MACE-MPA-0 (machine-learned potential) run on CsK3Ta3BiO12 (space group R-3m) (remark: doubtful: the cell and its end members may not have kept one structure) finished: E_mix (ref. K4Ta3BiO12 and Cs4Ta3BiO12, both Im-3m) = 7.182 meV per atom